Simulation summary

Q: What does DFT (r2SCAN) give for SiO2 (space group I-42d)?
A: The mean Bader basin volume (Si) is 2.7 Å³ and the mean Bader basin volume (O) is 18.9 Å³.

Task: estimate the r2SCAN with spin–orbit coupling result for Y3CrGa3Ge2 (space group P-62m, hexagonal).
Answer: magnetic anisotropy constant 0.071 MJ/m³ and magnetic anisotropy energy 0.079 meV per magnetic atom

Q: What does r2SCAN+rVV10 give for Ag2TeSeS2 (space group Cmc21, orthorhombic)?
A: The distance to the next valence band is 0.00 eV.

Task: estimate the DFT (r2SCAN) result for Y2Ir3PdSi4 (space group P-4m2, tetragonal).
Answer: volume 16.7 Å³ per atom